{"formula": "SnC3Si12", "sg": "Fmm2", "xc": "PET-MAD-S 1.6 (machine-learned potential)", "Voigt–Reuss–Hill shear modulus [GPa]": 69.53, "E_VRH [GPa]": 172.0, "highest Γ-point phonon frequency of the simulation cell [1/cm]": 702.4, "Poisson's ratio (Hill)": 0.237, "longitudinal sound speed in the polycrystalline material [km/s]": 8.054, "polycrystalline transverse sound velocity [km/s]": 4.729}
{"formula": "RbGeO6I", "sg": "P312", "case": "(11-20) surface, 5.1 Å film", "xc": "DFT-LDA", "E_vac − E_CBM [eV]": 4.41}
{"formula": "NiAu7", "sg": "Fm-3m", "case": "In substituting for Au (next to 10 Au and 2 Ni), 1 in 28", "xc": "WC", "near-Fermi-level density of states (DOS, window half-width ≈ 0.4 eV) [states/eV per atom]": 0.453}
{"formula": "monoclinic Mg4Co", "sg": "C2/c, monoclinic", "xc": "LDA+SOC", "near-Fermi-level density of states (DOS, window half-width ≈ 0.2 eV) [states/eV per atom]": 0.592, "highest spin moment of any atom [μB]": 0.845, "maximum absolute m_orb over all atomic sites [μB]": 0.073}